First-principles data

We ran PET-OMAD-S (machine-learned potential) on In2AlPSb2 (space group P3m1, trigonal) and found that its shear modulus (Hill average) is 24.14 GPa, its Young's modulus (Hill average) is 62.40 GPa, its elastic constant C11 is 86.39 GPa, its elastic constant C12 is 33.25 GPa, its elastic constant C13 is 29.15 GPa and its elastic constant C33 is 95.69 GPa.

We ran r²SCAN on SrSi2 (space group P4332) and found that its shear modulus (Hill average) is 35.37 GPa, its Young's modulus (Hill average) is 89.47 GPa, its elastic constant C11 is 92.01 GPa, its elastic constant C12 is 49.15 GPa, its elastic constant C44 is 49.48 GPa and its Poisson's ratio (Hill average) is 0.265.

When W2MoN3 (space group Amm2) is calculated with MACE-MPA-0 (machine-learned potential), the shear modulus (Hill average) is 213.1 GPa, the Young's modulus (Hill average) is 553.0 GPa, the Poisson's ratio (Hill average) is 0.297, the longitudinal speed of sound in a polycrystal is 7.211 km/s, the transverse speed of sound in a polycrystal is 3.872 km/s and the elastic Debye temperature is 600.6 K.

We ran PET-MAD-S 1.6 (machine-learned potential) on Ca4GaSb (space group R-3m, rhombohedral) and found that its shear modulus (Hill average) is 16.36 GPa, its Young's modulus (Hill average) is 41.89 GPa, its elastic constant C11 is 50.61 GPa, its elastic constant C12 is 21.29 GPa, its elastic constant C13 is 22.90 GPa and its elastic constant C33 is 50.91 GPa.

We ran Stillinger-Weber (force field) on CdZnSe2 (space group P-4m2) and found that its shear modulus (Hill average) is 29.46 GPa, its Young's modulus (Hill average) is 75.84 GPa, its elastic constant C11 is 110.4 GPa, its elastic constant C12 is 31.61 GPa, its elastic constant C13 is 40.90 GPa and its elastic constant C33 is 87.85 GPa.

We ran DFT-LDA on SC16 GaAs (remark: doubtful: the k-mesh, or the interpolation on it, may be too coarse) and found that its shear modulus (Hill average) is 28.91 GPa, its Young's modulus (Hill average) is 76.71 GPa, its elastic constant C11 is 107.8 GPa, its elastic constant C12 is 56.67 GPa, its elastic constant C44 is 31.37 GPa and its Poisson's ratio (Hill average) is 0.327. Experiment gives GaAs (F-43m) a shear modulus of 48.7 GPa, a Young's modulus of 124 GPa and a Poisson's ratio of 0.24.

When TaNb3As2Bi2 (space group Pmm2, orthorhombic) is calculated with SevenNet-l3i5 (machine-learned potential) (remark: doubtful: it relaxed to a cell whose proportions differ from the given one's by over 8%), the shear modulus (Hill average) is 30.98 GPa, the Young's modulus (Hill average) is 86.81 GPa, the Poisson's ratio (Hill average) is 0.401, the longitudinal speed of sound in a polycrystal is 4.255 km/s, the transverse speed of sound in a polycrystal is 1.730 km/s and the elastic Debye temperature is 212.7 K.

When TiSiO4 (space group F-43m) is calculated with GGA-PBEsol, the shear modulus (Hill average) is 25.67 GPa, the Young's modulus (Hill average) is 71.73 GPa, the elastic constant C11 is 138.5 GPa, the elastic constant C12 is 104.6 GPa and the elastic constant C44 is 33.90 GPa.

We ran DFT-LDA on Hg4SSe2Te (space group Amm2, orthorhombic) (remark: doubtful) and found that its shear modulus (Hill average) is 14.54 GPa, its Young's modulus (Hill average) is 40.12 GPa, its Poisson's ratio (Hill average) is 0.379, its longitudinal speed of sound in a polycrystal is 3.036 km/s, its transverse speed of sound in a polycrystal is 1.338 km/s and its elastic Debye temperature is 147.0 K.

When Ga5BN4P2 (space group P3m1, trigonal) is calculated with PET-OMAD-S (machine-learned potential), the shear modulus (Hill average) is 79.28 GPa, the Young's modulus (Hill average) is 201.4 GPa, the elastic constant C11 is 246.9 GPa, the elastic constant C12 is 100.2 GPa, the elastic constant C13 is 73.10 GPa and the elastic constant C33 is 334.1 GPa.

We ran EAM (force field) on Pt2NiCu (space group P-6m2, hexagonal) and found that its shear modulus (Hill average) is 43.90 GPa, its Young's modulus (Hill average) is 122.3 GPa, its elastic constant C11 is 281.2 GPa, its elastic constant C12 is 192.8 GPa, its elastic constant C13 is 137.6 GPa and its elastic constant C33 is 242.6 GPa.

We ran MACE-MPA-0 (machine-learned potential) on WSnSi (space group Cmcm) and found that its shear modulus (Hill average) is 100.5 GPa, its Young's modulus (Hill average) is 251.4 GPa, its Poisson's ratio (Hill average) is 0.250, its longitudinal speed of sound in a polycrystal is 5.186 km/s, its transverse speed of sound in a polycrystal is 2.993 km/s and its elastic Debye temperature is 390.1 K.

When Janus SnSSe is calculated with MACE-MPA-0+D3(BJ) (machine-learned potential), the shear modulus (Hill average) is 19.48 GPa, the Young's modulus (Hill average) is 48.66 GPa, the elastic constant C11 is 109.7 GPa, the elastic constant C12 is 37.78 GPa, the elastic constant C13 is 8.34 GPa and the elastic constant C33 is 30.37 GPa.

We ran SevenNet-l3i5 (machine-learned potential) on Sc2YN3 (space group P-3m1, trigonal) and found that its shear modulus (Hill average) is 121.4 GPa, its Young's modulus (Hill average) is 295.7 GPa, its elastic constant C11 is 336.9 GPa, its elastic constant C12 is 96.60 GPa, its elastic constant C13 is 89.54 GPa and its elastic constant C33 is 348.9 GPa.

When HfSi3C4 (space group P3m1, trigonal) is calculated with GFN1-xTB (tight binding) (remark: doubtful: the cell is unstable against strain in DFT), the shear modulus (Hill average) is 38.48 GPa, the Young's modulus (Hill average) is 107.0 GPa, the elastic constant C11 is 314.1 GPa, the elastic constant C12 is 102.1 GPa, the elastic constant C13 is 76.32 GPa and the elastic constant C33 is 323.3 GPa.

When Au3PdSn4 (space group P-3m1) is calculated with MACE-MPA-0 (machine-learned potential), the shear modulus (Hill average) is 18.45 GPa, the Young's modulus (Hill average) is 51.31 GPa, the elastic constant C11 is 97.64 GPa, the elastic constant C12 is 75.00 GPa, the elastic constant C13 is 56.26 GPa and the elastic constant C33 is 132.1 GPa.

We ran PET-OMat-S (machine-learned potential) on Ag3Cu2NiSn2 (space group Pmm2, orthorhombic) and found that its shear modulus (Hill average) is 24.76 GPa, its Young's modulus (Hill average) is 68.05 GPa, its Poisson's ratio (Hill average) is 0.374, its longitudinal speed of sound in a polycrystal is 3.642 km/s, its transverse speed of sound in a polycrystal is 1.634 km/s and its elastic Debye temperature is 214.6 K.

We ran PET-OMAD-S (machine-learned potential) on lime (CaO) and found that its shear modulus (Hill average) is 76.16 GPa, its Young's modulus (Hill average) is 185.6 GPa, its elastic constant C11 is 217.8 GPa, its elastic constant C12 is 55.89 GPa and its elastic constant C44 is 73.12 GPa. Experiment gives it a shear modulus of 76.1 GPa (lime, ultrasonic), a Young's modulus of 181 GPa (polycrystal, 273 K), a C11 of 220.5 GPa (single crystal, 300 K, resonant ultrasound spectroscopy), a C12 of 60 GPa (lime, single crystal, 298 K) and a C44 of 80.6 GPa (cubic).

We ran GGA-PBE on Cu2GaAlO4 (space group C2/m, monoclinic) and found that its shear modulus (Hill average) is 67.47 GPa, its Young's modulus (Hill average) is 177.1 GPa, its transverse speed of sound in a polycrystal is 3.501 km/s and its elastic Debye temperature is 526.8 K.

We ran MACE-MPA-0 (machine-learned potential) on ZrWO5 (space group P1, triclinic) and found that its shear modulus (Hill average) is 58.14 GPa, its Young's modulus (Hill average) is 155.7 GPa, its highest zone-centre vibration of the computed cell is 948.4 cm⁻¹ and its energy relative to the Amm2 order is -30.01 meV/atom.

When Al3P2As (space group Imm2) is calculated with GFN1-xTB (tight binding), the shear modulus (Hill average) is 35.40 GPa, the Young's modulus (Hill average) is 90.78 GPa, the Poisson's ratio (Hill average) is 0.282, the Vickers hardness (empirical estimate) is 5.346 GPa, the longitudinal speed of sound in a polycrystal is 6.439 km/s and the transverse speed of sound in a polycrystal is 3.547 km/s.

When In2Al2AsSb3 (space group R3m, rhombohedral) is calculated with PET-OMAD-S (machine-learned potential), the shear modulus (Hill average) is 22.53 GPa, the Young's modulus (Hill average) is 58.42 GPa, the elastic constant C11 is 79.79 GPa, the elastic constant C12 is 30.98 GPa, the elastic constant C13 is 28.99 GPa and the elastic constant C33 is 93.51 GPa.

When TaAl2 (space group Cmmm) is calculated with PET-OMat-S (machine-learned potential), the shear modulus (Hill average) is 72.36 GPa and the Young's modulus (Hill average) is 183.6 GPa.

We ran DFT-LDA on zinc-blende CdS and found that its shear modulus (Hill average) is 18.35 GPa, its Young's modulus (Hill average) is 50.51 GPa, its elastic constant C11 is 81.50 GPa, its elastic constant C12 is 61.53 GPa and its elastic constant C44 is 27.54 GPa. Experiment gives CdS (P63mc) a shear modulus of 15 GPa and a Young's modulus of 45 GPa.